First-principles data

1. the gas-phase dissociation ZrHF → ZrF + H: PBE0-D3(BJ)//ωB97X-D3(BJ) (remark: not checked against measurements; a ground state's spin is unsure) energy required to break the bond at T = 0 K 3.13 eV
2. gaseous GeCl4(NMe3), name: tetrachloro(trimethylamine)germanium: ωB97M-V without VV10//ωB97X-D3(BJ) (remark: not checked against measurements) static electronic polarizability (αxx + αyy + αzz)/3 19.8 Å3
3. cubic yttrium oxide in No. 206, Oᵢ, charge +1, spin 1/2, about C1 symmetry, nucleus: O with 1 O at 1.32 Å and 3 Y at 2.31 to 2.60 Å, 1.32 Å from the atom with the most spin: HSE06 a_iso(¹⁷O) -32.1 MHz, oxygen-17 anisotropic hyperfine constant b, defined by A∥ = a + 2b -69.4 MHz, net spin within the atom's Voronoi cell 0.387 electrons, atomic s spin population ρs (PAW sphere) 0.006 electrons, site-projected net spin of p character (PAW sphere) 0.318 electrons
4. bare a-InGaZnO₄, reaction H2 → H* + H* (dissociative adsorption), slab area 1.16 nm² per cell: transition-state theory on r2SCAN+rVV10 (remark: this method missed its lab check on barriers; one patch of a glass that a learned potential made) log10 of the pseudo-first-order rate constant (s⁻¹) for reaction of a free site with the gas at 1 Torr and 100 °C 3.9, log10 of the pseudo-first-order rate constant (s⁻¹) for reaction of a free site with the gas at 1 Torr and 200 °C 3.8, log10 of the pseudo-first-order rate constant (s⁻¹) for reaction of a free site with the gas at 1 Torr and 300 °C 3.7, log10 of the pseudo-first-order rate constant (s⁻¹) for reaction of a free site with the gas at 1 Torr and 400 °C 3.7, log10 k for the surface reaction of the adsorbed reactant (k in s⁻¹, 100 °C) 9.4, log10 k for the surface reaction of the adsorbed reactant (k in s⁻¹, 200 °C) 9.8
5. gaseous Rh(hfac), name: (hexafluoroacetylacetonato)rhodium: r2SCAN-D4//ωB97X-D3(BJ) (remark: not checked against measurements; a ground state's spin is unsure) ionisation energy (vertical) 8.30 eV, first adiabatic ionization energy 7.82 eV, vertical EA 1.75 eV, EA_ad 1.99 eV
6. SiHCl₂ adsorbate on Mo₅Si₃(110), Si-terminated: optB88-vdW//rev-vdW-DF2 (remark: the same calculation in rev-vdW-DF2 missed its lab check) ΔE_form with HCl, SiH₄ and H₂ gases as the energy reference -3.21 eV
7. the gas-phase abstraction RhF6 + CH3 → RhF5 + CH3F: ωB97X-D3(BJ) length of the reacting Rh–F bond in the first reactant 1.81 Å, Mayer bond order of the first reactant's reacting rhodium–fluorine bond 0.90, Hirshfeld charge of Rh in the first reactant 1.05 e
8. AlI₃ adsorbed on the Mo(111) surface: detailed balance with unit sticking on rev-vdW-DF2 (remark: this method missed its lab check on binding energies) log10(kd/s⁻¹) for desorption at 200 °C -31.3, log10(kd/s⁻¹) for desorption at 300 °C -22.9, log10(kd/s⁻¹) for desorption at 400 °C -17.0
9. α-gallium oxide in No. 167, Zr_Ga, defect charge of +1: PBEsol on-site force constant of Zr along the softest direction 20.8 eV/Å², on-site force constant of Zr along the intermediate principal axis 26.6 eV/Å², on-site spring constant k_max of zirconium in the direction of greatest stiffness 26.6 eV/Å²
10. CuAu-ordered Ga₀.₅Al₀.₅As, Mgᵢ, atomically ordered alloy: r²SCAN (remark: the guest may have taken a host atom's site) Bader charge of the Mg atom in charge state 0 1.59 e
11. NH(ads) on θ-phase CuAl₂(001), Al termination, cell cross-section 1.46 nm^2: rev-vdW-DF2 (remark: not checked against measurements; lies above a mixture of thinner and denser layers in rev-vdW-DF2) mean energy of formation per adsorbate from NH₃(g) and H₂(g) at 6.2 per nm² -1.39 eV, mean energy of formation per adsorbate from NH₃(g) and H₂(g) at 8.2 per nm² -1.18 eV
12. C in Fd-3m, Mo on C's site, neutral, 2 unpaired electrons, 1e20 defects/cm³: PBEsol (partly with r2SCAN force constants) + T-matrix and Boltzmann transport (remark: the same calculation in r2SCAN missed its lab check; leaves out scattering by the defect's spin or reorientation; from a small supercell, whose images affect the defect strongly) lattice thermal conductivity reduction at 300 K 80 %, excess thermal resistivity at 300 K 1.7 m K/kW